DFT results

r2SCAN meta-GGA gives Cr2Mn3Ga in P-3m1 (elements: metals) an energy of the cheapest swap of two unlike atoms of 0.22 eV.
r2SCAN meta-GGA predicts that InAsTe in Pnma (elements: metals) has an energy of the cheapest swap of two unlike atoms of 0.64 eV.
r2SCAN+rVV10 predicts that VNi2Te3 in P2_1/m, no. 11 has an energy of the cheapest swap of two unlike atoms of 1.01 eV.
r2SCAN meta-GGA gives FeZrSb in F-43m, no. 216 (remark: another defect is cheaper) an energy of the cheapest swap of two unlike atoms of 4.25 eV.
r2SCAN+rVV10 gives Pb2GeTeSe2 in P3m1 an energy of the cheapest swap of two unlike atoms of 0.11 eV.
r2SCAN meta-GGA predicts that CaZrMn4Si4 in P4/mmm has an energy of the cheapest swap of two unlike atoms of 0.55 eV.
r2SCAN meta-GGA predicts that Co3MnYB in P6/mmm, no. 191 has an energy of the cheapest swap of two unlike atoms of 0.30 eV.
r2SCAN meta-GGA gives LuFeAl in Amm2 an energy of the cheapest swap of two unlike atoms of -0.01 eV.
r2SCAN meta-GGA predicts that tau-AlMn has an energy of the cheapest swap of two unlike atoms of 1.11 eV.
DFT (PBEsol) gives Zr2Co in I4/mcm (elements: metals) an energy of the cheapest swap of two unlike atoms of 1.94 eV.
r2SCAN meta-GGA gives Ni2HfSi2 in I4/mmm, no. 139 an energy of the cheapest swap of two unlike atoms of 2.08 eV.
r2SCAN meta-GGA predicts that Cu2GeTe2Se in Cc (elements: metals) has an energy of the cheapest swap of two unlike atoms of 0.69 eV.
r2SCAN+U gives Al2MoO6 in P42/mnm (elements: metals) an energy of the cheapest swap of two unlike atoms of 1.34 eV.
r2SCAN meta-GGA predicts that Pb3Mg5Ba2 in Ibam, no. 72 has an energy of the cheapest swap of two unlike atoms of 0.51 eV.
r2SCAN+rVV10 predicts that MgCu2SiSe3S in Cm, no. 8 has an energy of the cheapest swap of two unlike atoms of 0.33 eV.
r2SCAN meta-GGA predicts that CoScGe2 in Pbam, no. 55 has an energy of the cheapest swap of two unlike atoms of 1.86 eV.